Compound; Space group; Functional; Result
Sc6Ru5Si; Cmmm; r2SCAN; "stiffness matrix element C44 56.1 GPa; stiffness matrix element C55 56.9 GPa; stiffness matrix element C66 67.9 GPa"
MgCdS2; Pmn21; r2SCAN; "stiffness matrix element C11 103 GPa; stiffness matrix element C12 26.8 GPa; stiffness matrix element C13 30.1 GPa; stiffness matrix element C22 77.2 GPa; stiffness matrix element C23 41.3 GPa; stiffness matrix element C33 115 GPa"
Y8Zn2In; C2/m; r2SCAN; stiffness matrix element C46 4.9 GPa
C4H14F2N2O10P2U2; P-1; r2SCAN+rVV10; "stiffness matrix element C45 3.9 GPa; stiffness matrix element C46 -0.3 GPa; stiffness matrix element C56 0.0 GPa"
Zr4CTe5; C2/m; r2SCAN+rVV10; "stiffness matrix element C44 32.5 GPa; stiffness matrix element C55 33.5 GPa; stiffness matrix element C66 42.5 GPa; stiffness matrix element C15 3.5 GPa; stiffness matrix element C25 -5.6 GPa; stiffness matrix element C35 -8.7 GPa"
CaPt7Sb2P2; I4/mmm; r2SCAN; "stiffness matrix element C11 197 GPa; stiffness matrix element C12 140 GPa; stiffness matrix element C13 92.2 GPa; stiffness matrix element C33 243 GPa; stiffness matrix element C44 39.4 GPa; stiffness matrix element C66 93.2 GPa"
CoNi4Cu; P4/mmm; r2SCAN; "stiffness matrix element C11 383 GPa; stiffness matrix element C12 90.1 GPa; stiffness matrix element C13 168 GPa; stiffness matrix element C33 285 GPa; stiffness matrix element C44 134 GPa; stiffness matrix element C66 36.6 GPa"
krauskopfite (BaSi2O4(OH)2·2H2O); -; r2SCAN; "stiffness matrix element C44 23.8 GPa; stiffness matrix element C55 27.9 GPa; stiffness matrix element C66 29.2 GPa; stiffness matrix element C15 -0.9 GPa; stiffness matrix element C25 6.8 GPa; stiffness matrix element C35 -2.3 GPa"
Mg4Ag2Ga5; P2/m; r2SCAN; "stiffness matrix element C44 26.4 GPa; stiffness matrix element C55 21.7 GPa; stiffness matrix element C66 25.4 GPa; stiffness matrix element C15 -10.6 GPa; stiffness matrix element C25 1.3 GPa; stiffness matrix element C35 4.1 GPa"
Sr2Ca3Rh2; C2/m; r2SCAN; stiffness matrix element C46 -1.4 GPa
antifluorite potassium chloroplatinate; -; r2SCAN+rVV10; "stiffness matrix element C11 32.8 GPa; stiffness matrix element C12 16.1 GPa; stiffness matrix element C44 14.2 GPa"
Sr2BiIrO6; R-3; r2SCAN; stiffness matrix element C15 3.4 GPa
UFeB4; Pbam; r2SCAN; "stiffness matrix element C44 177 GPa; stiffness matrix element C55 188 GPa; stiffness matrix element C66 238 GPa"
BeCN2; I-42d; r2SCAN; "stiffness matrix element C11 136 GPa; stiffness matrix element C12 43.8 GPa; stiffness matrix element C13 108 GPa; stiffness matrix element C33 434 GPa; stiffness matrix element C44 47.4 GPa; stiffness matrix element C66 53.0 GPa"
double perovskite Sr2HoNbO6; -; r2SCAN; "stiffness matrix element C11 246 GPa; stiffness matrix element C12 117 GPa; stiffness matrix element C13 94.0 GPa; stiffness matrix element C22 250 GPa; stiffness matrix element C23 84.4 GPa; stiffness matrix element C33 273 GPa"
C14H14O3; P-1; r2SCAN+rVV10; "stiffness matrix element C45 -1.0 GPa; stiffness matrix element C46 -0.1 GPa; stiffness matrix element C56 0.5 GPa"
Zr2NiGeSi; C2/m; r2SCAN; stiffness matrix element C46 11.3 GPa
sodium zinc orthosilicate; Pc; r2SCAN; stiffness matrix element C46 0.7 GPa
C22H10Br2F4; P-1; r2SCAN+rVV10; "stiffness matrix element C11 17.8 GPa; stiffness matrix element C12 3.8 GPa; stiffness matrix element C13 5.4 GPa; stiffness matrix element C22 27.8 GPa; stiffness matrix element C23 7.5 GPa; stiffness matrix element C33 33.1 GPa"
BaMgB2O5; P2_1/c; r2SCAN; "stiffness matrix element C11 76.4 GPa; stiffness matrix element C12 44.3 GPa; stiffness matrix element C13 49.1 GPa; stiffness matrix element C22 179 GPa; stiffness matrix element C23 54.1 GPa; stiffness matrix element C33 178 GPa"
C13H14O3S2; P2_1; r2SCAN+rVV10; "stiffness matrix element C11 15.7 GPa; stiffness matrix element C12 6.3 GPa; stiffness matrix element C13 8.6 GPa; stiffness matrix element C22 15.2 GPa; stiffness matrix element C23 7.7 GPa; stiffness matrix element C33 18.9 GPa"
BaCaCrF7; P2/c; r2SCAN+U; "stiffness matrix element C11 99.0 GPa; stiffness matrix element C12 48.2 GPa; stiffness matrix element C13 43.3 GPa; stiffness matrix element C22 93.4 GPa; stiffness matrix element C23 41.2 GPa; stiffness matrix element C33 131 GPa"
La2Pd4GeSi3; P-4m2; r2SCAN; "stiffness matrix element C11 195 GPa; stiffness matrix element C12 64.4 GPa; stiffness matrix element C13 110 GPa; stiffness matrix element C33 171 GPa; stiffness matrix element C44 63.5 GPa; stiffness matrix element C66 32.7 GPa"
RbC6HO4Cl2·2H2O; P2_1/c; r2SCAN+rVV10; "stiffness matrix element C44 3.7 GPa; stiffness matrix element C55 22.9 GPa; stiffness matrix element C66 5.0 GPa; stiffness matrix element C15 4.8 GPa; stiffness matrix element C25 0.8 GPa; stiffness matrix element C35 13.6 GPa"